DFT results

Formula  Space group  Case  Functional  Remark  Result
Pd1 Zn7  Fm$\bar{3}$m, No. 225  indium incorporated on the zinc sublattice (In$_{\mathrm{Zn}}$) (next to 12 Zn), substituted fraction x = 1/28  BEEF-vdW  -  mean density of states in a window of roughly ±0.4 eV centred on E$_{F}$ 0.297 states/eV per atom
IrIn5  Pmma  neutral In vacancy (site 1 of 4), 24-atom cell  HSE06  -  mean density of states in a window of roughly ±0.4 eV centred on E$_{F}$ 0.381 states/eV per atom
Co2 Fe5 Ni1  I4/mmm, No. 139  neutral iron-on-nickel antisite (Fe$_{\mathrm{Ni}}$), 32-atom supercell  OFR2  -  mean density of states in a window of roughly ±0.4 eV centred on E$_{F}$ 0.664 states/eV per atom; spin polarization near E$_{F}$ -46.47 %; total magnetic moment per cell 71.66 μB; highest spin moment of any atom 2.735 μB
La2CuAl6Si4  R-3m  -  PBEsol  -  mean density of states in a window of roughly ±0.4 eV centred on E$_{F}$ 0.298 states/eV per atom
Cr3 W1  P4/mmm, No. 123  neutral boron at an interstitial site (B$_{\mathrm{i}}$), 32-atom supercell  r²SCAN+rVV10  doubtful  mean density of states in a window of roughly ±0.4 eV centred on E$_{F}$ 0.335 states/eV per atom; spin polarization near E$_{F}$ -28.70 %; total magnetic moment per cell 0.336 μB; highest spin moment of any atom 2.496 μB
As2 W1  C2/m, No. 12  neutral native tungsten interstitial (W$_{\mathrm{i}}$), 36-atom supercell  HSEsol  -  mean density of states in a window of roughly ±0.4 eV centred on E$_{F}$ 0.301 states/eV per atom
C6 Hf2 Mo1 Ta5  P1, No. 1  neutral molybdenum-on-hafnium antisite (Mo$_{\mathrm{Hf}}$) (site 2 of 2), 28-atom supercell  PBEsol  -  mean density of states in a window of roughly ±0.4 eV centred on E$_{F}$ 0.353 states/eV per atom
C1 Hf2 N3 Nb2  P2/m, No. 10  neutral boron at an interstitial site (B$_{\mathrm{i}}$), 32-atom supercell  PBEsol  -  mean density of states in a window of roughly ±0.4 eV centred on E$_{F}$ 0.315 states/eV per atom
Sc7Co2Se2  Imm2  Bi substituting for Sc (next to 3 Se), 1 in 21  HSE06  -  mean density of states in a window of roughly ±0.4 eV centred on E$_{F}$ 0.472 states/eV per atom
Ag1 Au1 In3 Pt1 Y3  P3, No. 143  neutral hydrogen at an interstitial site (H$_{\mathrm{i}}$), 27-atom supercell  HISS  -  mean density of states in a window of roughly ±0.4 eV centred on E$_{F}$ 0.270 states/eV per atom
In1 Pd12 Zr3  P4/mmm, No. 123  -  optB88-vdW  -  mean density of states in a window of roughly ±0.4 eV centred on E$_{F}$ 0.171 states/eV per atom
Cu2 Ir5  Immm, No. 71  -  LDA  -  mean density of states in a window of roughly ±0.4 eV centred on E$_{F}$ 0.958 states/eV per atom
Ir4 Sb3 Sn1 Sr2  C222, No. 21  -  r2SCAN  -  mean density of states in a window of roughly ±0.4 eV centred on E$_{F}$ 0.514 states/eV per atom
Ag1 Si1 Sr1  P6$_{3}$/mmc, No. 194  arsenic incorporated on the silicon sublattice (As$_{\mathrm{Si}}$), substituted fraction x = 1/8  PBEsol  -  mean density of states in a window of roughly ±0.4 eV centred on E$_{F}$ 0.660 states/eV per atom
Ga1 Ge4 Pd3 Sr2  C222, No. 21  potassium incorporated on the strontium sublattice (K$_{\mathrm{Sr}}$), substituted fraction x = 1/6  r2SCAN  -  mean density of states in a window of roughly ±0.4 eV centred on E$_{F}$ 0.407 states/eV per atom
Ir4Ni  C2/m  Cu substituting for Ir, 1 in 24  rVV10  -  mean density of states in a window of roughly ±0.4 eV centred on E$_{F}$ 1.147 states/eV per atom
full-Heusler HfNi2Sn  Fm-3m  Nb substituting for Hf, 1 in 8  r²SCAN+SOC  -  mean density of states in a window of roughly ±0.4 eV centred on E$_{F}$ 0.480 states/eV per atom
Nb8Ir  Fmmm  neutral Ir vacancy, 36-atom cell  r²SCAN+D3(BJ)-ATM  -  mean density of states in a window of roughly ±0.4 eV centred on E$_{F}$ 0.955 states/eV per atom
Ir6 Rh1 Ti1  Fm$\bar{3}$m, No. 225  cobalt incorporated on the rhodium sublattice (Co$_{\mathrm{Rh}}$), substituted fraction x = 1/4  HSE06  -  mean density of states in a window of roughly ±0.4 eV centred on E$_{F}$ 0.597 states/eV per atom; spin polarization near E$_{F}$ -9.90 %; highest spin moment of any atom 2.319 μB
Ti4NbC4  I4/m  -  BEEF-vdW  -  mean density of states in a window of roughly ±0.4 eV centred on E$_{F}$ 0.391 states/eV per atom
Pd4 Y1 Zn8  C2/m, No. 12  neutral zinc-site vacancy (V$_{\mathrm{Zn}}$) (site 2 of 4), 26-atom supercell  SG4  -  mean density of states in a window of roughly ±0.4 eV centred on E$_{F}$ 0.437 states/eV per atom
Ge2 In3 Mg3 Ni1  P31m, No. 157  neutral indium-site vacancy (V$_{\mathrm{In}}$), 27-atom supercell  r²SCAN+rVV10  -  mean density of states in a window of roughly ±0.4 eV centred on E$_{F}$ 0.318 states/eV per atom
ordered TiTa$_{0.25}$Nb$_{0.75}$C$_{2}$  C2/m, No. 12  neutral titanium-site vacancy (V$_{\mathrm{Ti}}$) (site 1 of 2), 48-atom supercell  PBEsol  -  mean density of states in a window of roughly ±0.4 eV centred on E$_{F}$ 0.280 states/eV per atom
Al4 Mo1  Cm, No. 8  tin incorporated on the molybdenum sublattice (Sn$_{\mathrm{Mo}}$) (10-fold site), substituted fraction x = 1/6  PBEsol  -  mean density of states in a window of roughly ±0.4 eV centred on E$_{F}$ 0.279 states/eV per atom